Computed values

Ba2CeCu4O8 [Cmmm] | r2SCAN+U | K_0: 127 GPa